First-principles data

| Crystal | Space group | Case | Method | Remark | Result |
|---|---|---|---|---|---|
| rhombohedral AlGa$_2$Sb$_5$Tl$_2$ | R3m | - | r²SCAN+SOC | - | cell volume per atom 32.1 A^3/atom |
| LT-zirconium molybdate | - | biaxially strained by -1.6% in the (001) plane | PBEsol | without LO-TO splitting | ω$_{max}$(Γ) 1004 cm⁻¹ |
| tetragonal Br$_4$Cl$_2$Na$_2$Te | I4/m | - | PBEsol | without LO-TO splitting | ω$_{max}$(Γ) 270 cm⁻¹ |
| tetragonal I$_4$Rb$_2$Se | I4/mmm | - | r²SCAN | - | cell volume per atom 47.4 A^3/atom |